DFT results

- RuAl(110) with 4.0 Cl per square nanometre adsorbed on its terrace, etch step *AlCl + *Cl → AlCl2(g) (the Al is an adatom, and takes Cl from the terrace), 1.00 nm^2 surface supercell: transition-state theory on r2SCAN+rVV10 (remark: not checked against measurements; r2SCAN+rVV10's magnetism here may be an artefact; the products lie above the transition state) log10 k for crossing the barrier at 25 °C (k in s⁻¹) 6.5, log10 k for crossing the barrier at 250 °C (k in s⁻¹) 9.4, log10 k for crossing the barrier at 600 °C (k in s⁻¹) 10.9
- AlN (101̄0) surface, NH₂:Al = 1:1 and H:N = 1:1 in the top layer, NH₂ on Al and H on N, reaction N-AlMe(OiPr)* + NH3 → N-Al(NH2)(OiPr)* + CH4 (co-reactant's ligand exchange; following N-H* + AlMe2(OiPr) → N-AlMe(OiPr)* + CH4; the grafted Al is bonded to one N and one NH2 of the surface), periodic surface cell, 0.93 nm²: transition-state theory on HSE06-D3(BJ)//r2SCAN+rVV10 (remark: r2SCAN+rVV10 missed its lab check on barriers; a lower path may exist) log10 of the rate constant in s⁻¹ from the adsorbed state at 300 °C -5.5, log10 of the rate constant in s⁻¹ from the adsorbed state at 400 °C -2.7
- otherwise clean Si₀.₅Ge₀.₅(001)(2×1) of an unrelaxed epilayer lattice-locked to silicon, −2.0% biaxial strain, reaction Si2H5* → SiH(SiH3)* + H* (decomposition of an adsorbed fragment; the group's H moves to a surface Si atom that is three or more bonds from its site, and its Si atom bonds to a surface Si atom that is bonded to its site) at the two atoms of one dimer (Si-Si2H5 and Si-H), periodic surface cell, 2.36 nm²: transition-state theory on r2SCAN+rVV10 (remark: this method missed its lab check on barriers; a lower path may exist; a spin crossing wasn't calculated; a structure isn't fully relaxed; one random arrangement of the alloy) log10 k (k in s⁻¹) at 400 °C 4.4, log10 k (k in s⁻¹) at 600 °C 6.3, log10 k (k in s⁻¹) at 800 °C 7.5, log10 k (k in s⁻¹) at 1000 °C 8.4
- a-SiO₂ surface, OH coverage 4.1 nm⁻², reaction OH* + MeSO3H → O3SMe* + H2O (surface group's replacement), periodic surface cell, 1.45 nm²: transition-state theory on rev-vdW-DF2//r2SCAN+rVV10 (remark: not checked against measurements; one patch of a glass that a learned potential made) log10 of the rate constant in s⁻¹ from the adsorbed state at 400 °C 4.7
- adsorbate-free MgO(100), ligand transfer O* + SF4 → O-SF3* + F*, which hands F to a top Mg atom (originally bonded to 5 O), 1.41 nm^2 surface supercell: transition-state theory on HSE06-D3(BJ)//r2SCAN+rVV10 (remark: not checked against measurements) log10 of the rate constant (s⁻¹) from the adsorbed state at 150 °C 6.2, log10 of the rate constant (s⁻¹) from the adsorbed state at 250 °C 7.5, log10 of the rate constant (s⁻¹) from the adsorbed state at 350 °C 8.4
- Si(110)-Cl surface, reaction SiH2(g) + Cl* → SiH2Cl* (insertion in a surface bond) at a surface Si atom, periodic surface cell, 1.25 nm²: transition-state theory on HSE06-D3(BJ)//r2SCAN+rVV10 with a ωB97M-V cluster correction (remark: not checked against measurements; includes the strain of a crowded layer) log10 of the rate constant in s⁻¹ from the adsorbed state at 400 °C 7.7, log10 of the rate constant in s⁻¹ from the adsorbed state at 600 °C 8.6, log10 of the rate constant in s⁻¹ from the adsorbed state at 800 °C 9.1, log10 of the rate constant in s⁻¹ from the adsorbed state at 1000 °C 9.4
- hydroxylated HfO₂ (monoclinic) (1̄11), 2.3 terminal + 2.3 bridging OH/nm^2, reaction O-H* + O-HfBr3* → (O)2HfBr2* + HBr (later ligand exchange; following O-H* + HfBr4 → O-HfBr3* + HBr; the grafted Hf is bonded to two O and one OH of the surface), periodic surface cell, 1.31 nm²: transition-state theory on HSE06-D3(BJ)//r2SCAN+rVV10 (remark: r2SCAN+rVV10 missed its lab check on barriers; a lower path may exist; other bonds change too; the products lie above the transition state; the saddle may be that of another motion) log10 k (k in s⁻¹) at 100 °C -13.1, log10 k (k in s⁻¹) at 200 °C -7.5, log10 k (k in s⁻¹) at 300 °C -3.8, log10 k (k in s⁻¹) at 400 °C -1.3
- Mo(110) with a terrace F coverage of 8.0 nm⁻², etch step *MoOF2 + *F → MoOF3(g) (the Mo is an adatom, and takes F from the terrace), 1.12 nm^2 surface supercell: transition-state theory on rev-vdW-DF2//r2SCAN+rVV10 (remark: not checked against measurements; a structure isn't fully relaxed; the products lie above the transition state) log10(k/s⁻¹) from the start of the reaction path at 25 °C 4.4, log10(k/s⁻¹) from the start of the reaction path at 250 °C 8.0, log10(k/s⁻¹) from the start of the reaction path at 600 °C 9.9
- InP(100)-(2×2), ending in P dimers with one H each, etch step *In + *PH + HF(g) + HF(g) → *In-F + *PH-H + HF(g) (HF splitting its H-F bond over In and PH, with a second HF as the proton's relay), 1.39 nm^2 surface supercell: transition-state theory on r2SCAN+rVV10 (remark: not checked against measurements) log10 of the rate constant (s⁻¹) from the adsorbed state at 25 °C 0.8, log10 of the rate constant (s⁻¹) from the adsorbed state at 250 °C 5.8, log10 of the rate constant (s⁻¹) from the adsorbed state at 600 °C 8.5
- otherwise H-covered Si(001)-2×1, reaction Ge2H6(g) → GeH3* + GeH3* (dissociative adsorption; GeH3 goes to the Si atom and GeH3 to the C atom) at the two atoms of one dimer (bare Si and bare C), 2.36 nm² cell: transition-state theory on ωB97M-V//r2SCAN+rVV10 with a CCSD(T) cluster correction (remark: r2SCAN+rVV10 missed its lab check on barriers) log10 of the rate constant in s⁻¹ from the adsorbed state at 800 °C 9.3, log10 of the rate constant in s⁻¹ from the adsorbed state at 1000 °C 9.8
- OH-covered amorphous InGaZnO₄ (6.9 nm⁻²), etch step *Ga + *OH + HF(g) → *Ga-F + H2O(g) (HF turning OH into H2O, with its F going to Ga), 1.16 nm^2 surface supercell: transition-state theory on ωB97M-V//r2SCAN+rVV10 (remark: not checked against measurements; one patch of a glass that a learned potential made; the barrier may be largely the molecule's release from another site; the products lie above the transition state; the surface is metastable, as it has a lower form) log10 of the rate constant (s⁻¹) from the adsorbed state at 25 °C 8.6, log10 of the rate constant (s⁻¹) from the adsorbed state at 250 °C 10.0, log10 of the rate constant (s⁻¹) from the adsorbed state at 600 °C 10.8
- Ir(111) with 1.0 O per nm² on its terrace, etch step *IrO2 + *O → IrO3(g) (the Ir is an adatom, and takes O from the terrace), 1.02 nm² cell: transition-state theory on r2SCAN+rVV10 (remark: not checked against measurements; a higher saddle may lie on the way; the products lie above the transition state) log10 k for crossing the barrier at 25 °C (k in s⁻¹) -5.5, log10 k for crossing the barrier at 250 °C (k in s⁻¹) 2.4, log10 k for crossing the barrier at 600 °C (k in s⁻¹) 6.6
- bare Ge(100) with asymmetric dimers in a p(2×2) arrangement, reaction MoO2Cl* → MoO2* + Cl* (further dissociation; following MoO2Cl2 → MoO2Cl* + Cl*; the grafted Mo is bonded to three Ge of the surface), periodic surface cell, 1.28 nm²: transition-state theory on RPBE//r2SCAN+rVV10 (remark: not checked against measurements; a lower path may exist) log10 k (k in s⁻¹) at 100 °C -8.2, log10 k (k in s⁻¹) at 200 °C -3.9, log10 k (k in s⁻¹) at 300 °C -1.1, log10 k (k in s⁻¹) at 400 °C 0.9
- clean Cu(111), reaction SiMe3* → SiMe2* + Me* (further dissociation; following SiMe3(NMe2) → SiMe3* + NMe2*; the grafted Si is bonded to three Cu of the surface), periodic surface cell, 0.88 nm²: transition-state theory on RPBE//r2SCAN+rVV10 (remark: not checked against measurements) log10 k (k in s⁻¹) at 100 °C -3.5, log10 k (k in s⁻¹) at 200 °C 0.0, log10 k (k in s⁻¹) at 300 °C 2.2, log10 k (k in s⁻¹) at 400 °C 3.8
- otherwise bare GaN(101̄0), reaction CH3* + H* → CH2* + H2(g) (elimination from an adsorbed fragment; the group's H leaves with the other site's H) at two bonded surface atoms (Ga-CH3 and N-H), periodic surface cell, 1.32 nm²: transition-state theory on rev-vdW-DF2//r2SCAN+rVV10 (remark: not checked against measurements) log10 k (k in s⁻¹) at 700 °C -7.6, log10 k (k in s⁻¹) at 900 °C -4.0, log10 k (k in s⁻¹) at 1100 °C -1.4
- otherwise H-covered Si(001)-2×1, reaction SiH2Cl2(g) → SiH2Cl* + Cl* (dissociative adsorption; SiH2Cl goes to the Si atom and Cl to the Ga atom) at the two atoms of one dimer (bare Si and bare Ga), 2.36 nm² cell: transition-state theory on HSE06-D3(BJ)//r2SCAN+rVV10 (remark: r2SCAN+rVV10 missed its lab check on barriers) log10 of the rate constant in s⁻¹ from the adsorbed state at 800 °C 10.1, log10 of the rate constant in s⁻¹ from the adsorbed state at 1000 °C 10.4